Computed values

rhombohedral Ta3WS6 in R3
functional: PET-OMAD-S (machine-learned potential)
bulk modulus: 151 GPa

AgCu5 in P-62m
functional: EAM (force field)
bulk modulus: 116 GPa

hexagonal Nb3Ni2 in P6_3/mmc, constrained to the Nb3Pt2 lattice
functional: DFT-PBEsol
bulk modulus: 84 GPa

hexagonal TmZnIn in P6_3/mmc
functional: MACE-MPA-0 (machine-learned potential)
bulk modulus: 56 GPa

trigonal Ti3Rh2Cu in P-3m1
functional: MACE-MPA-0 (machine-learned potential)
bulk modulus: 163 GPa

wurtzite HgTe in P6_3mc, constrained to the CdTe lattice
functional: DFT-PBEsol
bulk modulus: 44 GPa
lab value: unstrained HgTe (zincblende, F-43m): bulk modulus = 43 GPa

hexagonal W4AlGeC2 in P-6m2
functional: DFT-r2SCAN
bulk modulus: 226 GPa

tetragonal YAgSe2 in P-42_1m
functional: PET-OMat-S+D3(BJ) (machine-learned potential)
bulk modulus: 55 GPa

Y4Sb3Bi in P2/c
functional: PET-OMat-S (machine-learned potential)
bulk modulus: 56 GPa

In7P5Sb2 in R3m
functional: SevenNet-0 (machine-learned potential)
bulk modulus: 44 GPa

hexagonal Ti2S in P6_3/mmc, constrained to the Ti2Se lattice
functional: DFT-r2SCAN
bulk modulus: 91 GPa

monoclinic FePd2Ni in P2/m
functional: EAM (force field)
bulk modulus: 168 GPa

trigonal NiAgCu2In2 in P3m1
functional: DFT-HSE06
bulk modulus: 107 GPa

cubic MoMnFeZn in F-43m
functional: DFT-r2SCAN
remark: doubtful
bulk modulus: 145 GPa

CoAl8 in I4/mmm
functional: EAM (force field)
remark: doubtful: the cell is unstable against strain in DFT
bulk modulus: 88 GPa

hexagonal MnGeN2 in P6_3/mmc
functional: HISS
bulk modulus: 215 GPa

tetragonal LuAgSe2 in P-42_1m
functional: DFT-r2SCAN
bulk modulus: 66 GPa

trigonal TiNbMo2N4 in P-3m1
functional: MACE-MPA-0 (machine-learned potential)
bulk modulus: 325 GPa

tetragonal Fe7Pt in I4/mmm
functional: EAM (force field)
bulk modulus: 204 GPa

tetragonal Ba2SrGaO in P4/mmm
functional: DFT (LDA)
bulk modulus: 45 GPa

La2MnIr3As4 in P-4m2
functional: SevenNet-0 (machine-learned potential)
bulk modulus: 106 GPa

monoclinic Zr2TiNbSi4 in Pm
functional: MACE-MPA-0 (machine-learned potential)
bulk modulus: 160 GPa

tetragonal Ta8Co in I4/mmm
functional: SevenNet-l3i5 (machine-learned potential)
bulk modulus: 205 GPa

rhombohedral Cs2K2ZnBi2 in R-3m
functional: PET-OMat-S (machine-learned potential)
bulk modulus: 9 GPa

KRb2Ag3BiSb in R3m
functional: PET-OMat-S (machine-learned potential)
bulk modulus: 15 GPa

MgPtSn in F-43m
functional: MACE-MPA-0 (machine-learned potential)
bulk modulus: 78 GPa

tetragonal Mg2GdAg in I4/mmm
functional: MACE-MPA-0 (machine-learned potential)
bulk modulus: 50 GPa

cubic Nb4GaTe8 in F-43m
functional: MACE-MPA-0 (machine-learned potential)
bulk modulus: 55 GPa

tetragonal Rb2Cd2AsBi in P4mm
functional: DFT-PBEsol
bulk modulus: 22 GPa

trigonal Ti3C2 in P-3m1
functional: DFT-PBEsol
bulk modulus: 167 GPa

cubic SrMoO3
functional: PET-MAD-S 1.6 (machine-learned potential)
bulk modulus: 173 GPa

orthorhombic Sc2PbSb in Cmcm
functional: DFT-HSE06
bulk modulus: 69 GPa